{"formula": "clean (110) facet of W", "case": "reaction Ru(EtCp)(NC4H4) → C11H12NRu* + H* (by C-H scission; Ru(EtCp)(NC4H4) = (ethylcyclopentadienyl)(pyrrolyl)ruthenium), at a gas pressure of 10 Pa, in a 1.13 nm² simulation cell", "xc": "transition-state theory on optB88-vdW//r2SCAN+rVV10", "remark": "r2SCAN+rVV10 missed its lab check on sticking probabilities; crowded by its periodic images; the adsorbed molecule has a nearly broken bond; with estimated vibrations", "activation energy for reaction out of the adsorbed state from the Arrhenius equation at 250 °C [eV]": 1.21, "log10 of the rate constant from the adsorbed state in s⁻¹ at 250 °C": 1.4}
{"formula": "amorphous TiO2 with 4.1 OH per nm²", "case": "reaction O-H* + Ru(chd)(CO)3 → O-Ru(CO)3(chd·H)* (Ru(chd)(CO)3 = tricarbonyl(1,3-cyclohexadiene)ruthenium), 1.46 nm² cell, gas at 10 Pa", "xc": "transition-state theory on r2SCAN+rVV10", "remark": "this method missed its lab check on sticking probabilities; one patch of a glass that a learned potential made", "activation energy for reaction out of the adsorbed state from the Arrhenius equation at 250 °C [eV]": 0.82, "log10(ν / s⁻¹) of the reaction out of the adsorbed state at 250 °C": 11.9, "log10 of the rate constant from the adsorbed state in s⁻¹ at 250 °C": 4.0, "log10 of the back-reaction rate constant in s⁻¹ at 250 °C": 5.1, "log10 of forward reaction events per site per second at 250 °C, disregarding the reverse reaction": -2.1}
{"formula": "amorphous Si3N4 with 4.3 NH2 and 4.3 NH per nm²", "case": "reaction N-H* + MoCl5 → N-MoCl4* + HCl at a full inhibitor layer of CF3COOH (bound by CF3COOH + NH2* → C2O2F3* + NH3; 3.4 per nm²), 1.16 nm² cell, gas at 10 Pa", "xc": "transition-state theory on rev-vdW-DF2//r2SCAN+rVV10", "remark": "not checked against measurements; its edge-sharing tetrahedra may be unusually reactive; one patch of a glass that a learned potential made; the slab has a lower form; with estimated vibrations", "activation energy for reaction out of the adsorbed state from the Arrhenius equation at 400 °C [eV]": 2.09, "log10 of the rate constant from the adsorbed state in s⁻¹ at 400 °C": -4.9, "log10 of the back-reaction rate constant in s⁻¹ at 400 °C": -0.9, "log10 of the reaction probability at 400 °C": -18.8}
{"formula": "amorphous SiO₂ with 4.1 OH per 100 Å² of surface", "case": "reaction O-H* + Ru(EtCp)2 → O-Ru(EtCp)* + EtCpH (Ru(EtCp)2 = bis(ethylcyclopentadienyl)ruthenium) at a full inhibitor layer of tris(dimethylamino)(methyl)silane (bound by SiMe(NMe2)3 + H* → SiC5H15N2* + C2H7N; 1.4 per nm²), at a gas pressure of 10 Pa, in a 1.45 nm² simulation cell", "xc": "transition-state theory on optB88-vdW//r2SCAN+rVV10", "remark": "not checked against measurements; one patch of a glass that a learned potential made; the slab has a lower form; with estimated vibrations", "activation energy for reaction out of the adsorbed state from the Arrhenius equation at 250 °C [eV]": 2.41, "log10 of the rate constant from the adsorbed state in s⁻¹ at 250 °C": -12.2, "log10 of the back-reaction rate constant in s⁻¹ at 250 °C": 3.7, "Ea,des of the gaseous product at 250 °C (Arrhenius) [eV]": 1.55, "common logarithm of k_des in s⁻¹ for the volatile product at 250 °C": 2.8, "log10 of forward reaction events per site per second at 250 °C, disregarding the reverse reaction": -16.1}
{"formula": "clean (110) facet of Mo", "case": "reaction Mo(PhEt)2 → C16H19Mo* + H* (by C-H scission; Mo(PhEt)2 = bis(ethylbenzene)molybdenum) at a full inhibitor layer of ethanol (bound by EtOH → C2H5O* + ½ H2; 5.9 per nm²), at a gas pressure of 10 Pa, in a 1.54 nm² simulation cell", "xc": "transition-state theory on r2SCAN+rVV10", "remark": "not checked against measurements; an unconfirmed saddle; with estimated vibrations", "activation energy for reaction out of the adsorbed state from the Arrhenius equation at 250 °C [eV]": 0.78, "log10(ν / s⁻¹) of the reaction out of the adsorbed state at 250 °C": 12.5, "log10 of the rate constant from the adsorbed state in s⁻¹ at 250 °C": 4.9, "log10 of the back-reaction rate constant in s⁻¹ at 250 °C": 3.0, "log10 of the reaction probability at 250 °C": -9.8}
{"formula": "amorphous Al₂O₃ with 7.2 OH per 100 Å² of surface", "case": "reaction O-H* + GaMe3 → O-GaMe2* + CH4 (GaMe3 = trimethylgallium) at a full inhibitor layer of (dimethylamino)trimethylsilane (bound by SiMe3(NMe2) + H* → SiC3H9* + C2H7N; 2.7 per nm²), at a gas pressure of 10 Pa, in a 1.11 nm² simulation cell", "xc": "transition-state theory on ωB97M-V//r2SCAN+rVV10", "remark": "not checked against measurements; one patch of a glass that a learned potential made; the slab has a lower form; with estimated vibrations", "activation energy for reaction out of the adsorbed state from the Arrhenius equation at 250 °C [eV]": 0.92, "log10 of the rate constant from the adsorbed state in s⁻¹ at 250 °C": 1.1, "log10 of the back-reaction rate constant in s⁻¹ at 250 °C": -7.5, "Ea,des of the gaseous product at 250 °C (Arrhenius) [eV]": 0.09, "common logarithm of k_des in s⁻¹ for the volatile product at 250 °C": 11.6, "log10 of the reaction probability at 250 °C": -9.9}
{"formula": "amorphous HfO₂ with 6.7 OH per 100 Å² of surface", "case": "reaction C4H12NOSi* + H2O → C4H13NOSi + OH* at a full inhibitor layer of bis(dimethylamino)dimethylsilane (bound by SiMe2(NMe2)2 + H* → SiC4H12N* + C2H7N; 1.7 per nm²), at a gas pressure of 10 Pa, in a 1.19 nm² simulation cell", "xc": "transition-state theory on rev-vdW-DF2//r2SCAN+rVV10", "remark": "r2SCAN+rVV10 missed its lab check on layers' densities and losses; one patch of a glass that a learned potential made", "activation energy for reaction out of the adsorbed state from the Arrhenius equation at 250 °C [eV]": 0.49, "log10 of the rate constant from the adsorbed state in s⁻¹ at 250 °C": 7.1, "Ea,des of the gaseous product at 250 °C (Arrhenius) [eV]": 0.84, "common logarithm of k_des in s⁻¹ for the volatile product at 250 °C": 11.1, "log10 of the reaction probability at 250 °C": -6.2}
{"formula": "pristine (100) surface of TiN", "case": "reaction [C4H9S]* + MoOF4 → F* + [C4H9S]MoOF3* at a full inhibitor layer of butanethiol (bound by BuSH → C4H9S* + ½ H2; 5.6 per nm²), at a gas pressure of 10 Pa, in a 1.78 nm² simulation cell", "xc": "transition-state theory on optB88-vdW//r2SCAN+rVV10", "remark": "not checked against measurements; from a constrained structure, not a true saddle; its electronic state is in doubt; the adsorbed precursor is ionized, so this holds only at about one per cell; the reference layer relaxed to a lower form; the top may be a constrained point on the way into the layer; with estimated vibrations", "activation energy for reaction out of the adsorbed state from the Arrhenius equation at 400 °C [eV]": 1.39, "log10 of the rate constant from the adsorbed state in s⁻¹ at 400 °C": 1.8, "log10 of forward reaction events per site per second at 400 °C, disregarding the reverse reaction": -5.5}